Al2 Ir1 (C2/m, monoclinic)
functional: PET-OMat-S (machine-learned potential)
lowest zone-center optical phonon frequency (negative if imaginary): 63.21 cm⁻¹

Br2 O1 S1 (P2₁/m, monoclinic)
functional: r2SCAN+D3(BJ)-ATM
lowest zone-center optical phonon frequency (negative if imaginary): 29.23 cm⁻¹
average high-frequency dielectric constant: 3.643
static refractive index n(0) averaged over directions: 1.909

Ag1 F6 Pb1 Rb1 (P312, trigonal), on the lattice of CsAgPbF6
functional: GGA-PBEsol
lowest zone-center optical phonon frequency (negative if imaginary): 42.22 cm⁻¹

C15 NbCo₂ (Fd-3m, cubic), +2% uniaxial strain along [111]
functional: SevenNet-0 (machine-learned potential)
lowest zone-center optical phonon frequency (negative if imaginary): 47.51 cm⁻¹

Ru3CuAl2 (P4/mmm)
functional: MACE-MPA-0 (machine-learned potential)
lowest zone-center optical phonon frequency (negative if imaginary): 114.7 cm⁻¹

Sn2 Zn1 (Fm-3m, cubic)
functional: HSE
lowest zone-center optical phonon frequency (negative if imaginary): 55.19 cm⁻¹

Pb3 Sn1 Te4 (R-3m, rhombohedral)
functional: GFN1-xTB (tight binding)
lowest zone-center optical phonon frequency (negative if imaginary): 50.05 cm⁻¹

Ir1 Ni5 (Cmmm, orthorhombic), -2.25% biaxial strain in the (010) plane
functional: GGA-PBEsol
lowest zone-center optical phonon frequency (negative if imaginary): 152.2 cm⁻¹

Ga5PN3Sb (Imm2)
functional: PET-OMat-S (machine-learned potential)
remark: doubtful: it relaxed to a cell whose proportions differ from the given one's by over 8%
lowest zone-center optical phonon frequency (negative if imaginary): 41.01 cm⁻¹

Ga4Al3P3Sb4 (R3m), +4.5% shear strain between [0001] and [1-100]
functional: SevenNet-l3i5 (machine-learned potential)
lowest zone-center optical phonon frequency (negative if imaginary): 29.54 cm⁻¹

purple plague (AuAl₂)
functional: vdW-DF
lowest zone-center optical phonon frequency (negative if imaginary): 214.4 cm⁻¹

Cu8 Ni1 Pt1 (P4/m, tetragonal), +1.6% biaxial strain in the (001) plane, other dimensions held
functional: GGA-PBEsol
lowest zone-center optical phonon frequency (negative if imaginary): 108.4 cm⁻¹

Ga1 In4 Sb5 (Imm2, orthorhombic), -1.2% biaxial strain in the (001) plane
functional: GGA-PBEsol
lowest zone-center optical phonon frequency (negative if imaginary): 33.63 cm⁻¹

Ga1 In1 Li2 S4 (I-4, tetragonal)
functional: GGA-PBEsol
lowest zone-center optical phonon frequency (negative if imaginary): 94.92 cm⁻¹
average high-frequency dielectric constant: 5.091
static refractive index n(0) averaged over directions: 2.256
birefringence (ne − no): 0.073

Fe2 Mg2 Y1 (I4/mmm, tetragonal)
functional: SevenNet-0 (machine-learned potential)
lowest zone-center optical phonon frequency (negative if imaginary): 98.11 cm⁻¹

Al1 Ni1 Sc2 (Pmm2, orthorhombic)
functional: HSE
lowest zone-center optical phonon frequency (negative if imaginary): 80.87 cm⁻¹

Al1 As1 La1 P1 (R3m, rhombohedral)
functional: r²SCAN
lowest zone-center optical phonon frequency (negative if imaginary): -35.60 cm⁻¹

Ni1 Ru1 Zn2 (P4/mmm, tetragonal), on the lattice of FeNiZn2
functional: SevenNet-0 (machine-learned potential)
remark: doubtful: it relaxed to a cell whose proportions differ from the given one's by over 8%
lowest zone-center optical phonon frequency (negative if imaginary): 74.68 cm⁻¹

C2 Sb1 Sn1 Zr4 (P-6m2, hexagonal)
functional: MACE-MPA-0 (machine-learned potential)
lowest zone-center optical phonon frequency (negative if imaginary): 70.09 cm⁻¹

As1 Lu1 O8 P1 Y1 (I-4m2, tetragonal), on the lattice of YLuVAsO8
functional: GGA-PBEsol
lowest zone-center optical phonon frequency (negative if imaginary): 120.9 cm⁻¹
average high-frequency dielectric constant: 3.505
static refractive index n(0) averaged over directions: 1.872
birefringence (ne − no): 0.126

Hg5 Se2 Te3 (I-4m2, tetragonal)
functional: Stillinger-Weber (force field)
lowest zone-center optical phonon frequency (negative if imaginary): 30.69 cm⁻¹

Sr₂CuO₃ (distrontium cuprate) (Immm, orthorhombic), +2.4% biaxial strain in the (001) plane
functional: r²SCAN
lowest zone-center optical phonon frequency (negative if imaginary): 117.3 cm⁻¹

Al2 Ga1 Mg1 Zn1 (I4mm, tetragonal)
functional: GGA-PBEsol
lowest zone-center optical phonon frequency (negative if imaginary): 100.6 cm⁻¹
ab-plane electron-phonon resistivity at 300 K: 6.550 micro-ohm cm
phonon-limited resistivity along the c axis at 300 K: 20.56 micro-ohm cm
electron-phonon coupling strength λ: 0.380
electron MFP at 300 K: 16.15 nm

Al5 As2 P2 Sb1 (Imm2, orthorhombic)
functional: r²SCAN
lowest zone-center optical phonon frequency (negative if imaginary): 72.07 cm⁻¹
directionally averaged lattice thermal conductivity κL at 300 K: 30.74 W m⁻¹ K⁻¹
mean κ_lat of the monoisotopic crystal at T = 300 K: 31.02 W m⁻¹ K⁻¹